Q: What does HSE06-D3(BJ)//r2SCAN+rVV10 give for the etch step (*Si)(*SiH)2SiH + HBr(g) → (*SiH)2SiHBr + *SiH (HBr breaking the Si-Si back bond) on Si(110):H (1 H per top Si) (simulation box with 1.25 nm² in-plane area) (remark: not checked against measurements)?
A: The adsorption energy before reaction (negative if bound) is -0.20 eV and the reaction energy (from the separated reactants to the product) is -0.42 eV.